Simulation summary

| compound | symmetry | system | functional | remark | result |
|---|---|---|---|---|---|
| bare (111) slab of bixbyite-phase In₂O₃ | - | surface In atom (bonded to 4 O, and to Cl of the adsorbate; 0.8 Å below the adsorbate-free surface's top heavy atom) beside reacted TiCl4 (split into Cl3Ti (on In and O) and Cl (on In)), coverage 0.56 per nm² | r²SCAN ΔSCF on r²SCAN+rVV10 geometries | its lab check passed, but had no case like this; its calibration, in a metal, may not carry over; other products may be lower | E_B(In 3d5/2) (adsorbate-free surface E_vac = 0, calibrated to one experimental line) 449.61 eV |
| hydroxylated α-Al₂O₃(0001) with a bridging OH density of 15.3 nm⁻² | - | band of the symmetric C-H stretch of CH2 bonded to C and Si (one mode per cell) at the reacting site after the step O-H* + Si(nPr)Cl3 → O-Si(nPr)Cl2* + HCl, 1.4 nm² cell | rev-vdW-DF2 | the product may have lower forms | mean bond length ⟨r⟩ of the stretching bonds 1.106 Å |
| interstitial H near the interface of amorphous Al2O3 on amorphous Si3N4 | - | 2.3 Å into the amorphous Si3N4 from interface 2, bonded to 1 N at charge +1, bonded to 1 Al + 1 Si at charge -1 | HSE | one site in one model; a metastable level; the H stays a proton, with its electrons on the stack's own atoms; its depth differs with its charge; this method missed its lab check; includes rebonding | mass-weighted atomic displacement on charge capture or emission, ΔQ (0/-1) 11.7 amu^½ Å |
| 4H-SiC | P6₃mc | pair made of a substitutional Mg impurity at the Si site and a substitutional Ti impurity at the Si site (MgSi–TiSi), 4H polytype, charge 0, C1 symmetry, atom: the defect's Mg, with 4 C as neighbours | r²SCAN | the ground state's spin is unsure | largest principal self-force constant with all other atoms frozen 13.8 eV/Å²; self-force constant along the middle principal axis with the rest of the lattice frozen 10.1 eV/Å²; minimum principal value of the onsite force-constant tensor Φ_ii (all other atoms clamped) 8.59 eV/Å² |
| the reaction cyclo[C(CHC)CCHCHCH]* → cyclo[CCCHCHCH]* + CHC* on Al-terminated Ni2Al3(10-11) | - | - | r²SCAN+rVV10//rev-vdW-DF2 | the same calculation in rev-vdW-DF2 missed its lab check | reaction barrier measured from the adsorbed reactant 1.61 eV |
| RuSi | Pm3̄m | in tension along [211], other stresses relaxed | r²SCAN | not checked against measurements; in r2SCAN an instability sets in before the peak | engineering tensile strain at peak stress 20 % |
| amorphous InGaZnO4 | - | O atom (neighbours Ga at 1.89 Å (which has 3 O), Zn at 1.99 Å (4 O), Zn at 2.04 Å (4 O), In at 2.25 Å (5 O); 2.82 Å from the defect) at an O vacancy holding one H (charge 0; as H on metal; the missing O was bonded to 1 In, 1 Ga and 2 Zn; nearest metals Ga at 2.0 Å, Zn at 2.2 Å, In at 2.3 Å, Zn at 2.4 Å and In at 3.5 Å) | HSE06 on r²SCAN geometries | a learned potential made the glass; it may ionize in a larger cell; this form is never the stable one in HSE06 | local s spin magnetization inside the PAW sphere 0.016 electrons; p contribution to the atom's net spin in its projector augmented-wave (PAW) sphere 0.055 electrons |
| amorphous HfO₂ bearing 6.7 OH groups per square nanometer | - | Sn atom (bonded to 4 Cl, and to 2 O of the surface) of intact adsorbed SnCl4, coverage 0.84 per nm² | PBEsol ΔSCF on r²SCAN+rVV10 geometries | not checked against measurements; one small patch, and a learned potential made the glass | Sn 3d5/2 core-level shift with respect to Sn bound to 4 Cl atoms in gaseous SnCl₄ -3.05 eV |
| hydroxylated wurtzite ZnO(0001), with 5.6 bridging OH per nm² | - | ordered monolayer of the aminosilane C14H16F17NSi (O-H* + R-SiMe2(NMe2) → O-SiMe2R* + HNMe2, R = 1H,1H,2H,2H-perfluorodecyl) | BEEF-vdW on rev-vdW-DF2 geometries | this kind of calculation missed its lab check; the polar slab has an unscreened field | packing density with the lower energy per molecule (2.22 vs. 2.77) 2.77 molecules/nm² |
| hydrogen interstitial (H_i) in a-In-Ga-Zn-O with In:Ga:Zn = 2:1:1 | - | mean over samples, Fermi level at the conduction band minimum, against ½H2 | HSE06 (relaxed in HSE06) | a learned potential made the glass; the activation energy is too high, to judge by measurements | sum of the lowest formation energy and the long-range migration barrier, charge +1 0.13 eV |
| otherwise H-covered Si(001)-2×1 | - | band of the Si-H stretch of SiH3 bonded to Si (mixed with the Si-H stretch of SiH3 bonded to C; one mode per cell) at the reacting site after the step Si2H6(g) → SiH3* + SiH3* (at the two atoms of one dimer (bare Si and bare C)), 2.4 nm² cell | r²SCAN+rVV10 | the product may have lower forms | mean bond length ⟨r⟩ of the stretching bonds 1.486 Å; Cartesian interatomic force constant along the bond 16.6 eV/Å²; relative contribution of the named vibration to the band 73 % |
| Si₂H₆ on Si₀.₅Ge₀.₅(100) where every dimer has OH on its Si atom and H on its Ge atom, these alternating sides along the row | - | coverage 0.82 per nm², reacted: split into SiH3 (on Si) and SiOH4 (with OH from the surface, unbound), 1 Si-Si bond opened | HSE06-D3//r²SCAN+rVV10 | not checked against measurements; one random arrangement of the alloy; other products may be lower | reactive adsorption energy relative to the gas-phase molecule (negative = exothermic) -0.98 eV |